Computed values

compound, system, method, remark, reaction energy [eV]
V_O near the a-HfO2/a-In3GaZn2O8 interface, "0.8 Å into the amorphous HfO2 from interface 1, total charge +2, reaction: H in the O vacancy + H on a nearby anion → the vacancy + H2", HISS, one path at one site in one model; the vacancy has moved by the end; may include a change elsewhere in the stack; the reactants have a lower arrangement; not checked against measurements, -0.85
a Si dangling bond (backed by three C) near the interface of Al2O3 on 4H-SiC(0001), "0.8 Å into the 4H-SiC from interface 1, the Si face, (0001), of 4H-SiC against Al2O3, total charge 0, reaction: Si• + NH3 → Si-NH2 + H", r2SCAN, one path at one site in one model; an end point may not be fully relaxed; the path dips below its start; not checked against measurements, -0.57
Ge_2Si≡Ge• defect near the interface of SiO2 on unstrained Si0.25Ge0.75(001), "0.5 Å into the Si0.25Ge0.75 from interface 2, total charge 0, reaction: Ge• + H2O → Ge-OH + H", HISS, "one path at one site in one model; the released atom ends up bonded, not free; an end point may not be fully relaxed; the path dips below its end; not checked against measurements", 1.74
"V_O near the SiO2/Si0.75Ge0.25(001) interface, Si0.75Ge0.25 strained to Si", "2.0 Å into the amorphous SiO2 from interface 1, total charge 0, reaction: Si-Si + NH3 → Si-NH2 + H-Si", RPBE, one path at one site in one model; an end point may not be fully relaxed; may include a change elsewhere in the stack; the path dips below its end; not checked against measurements, -0.03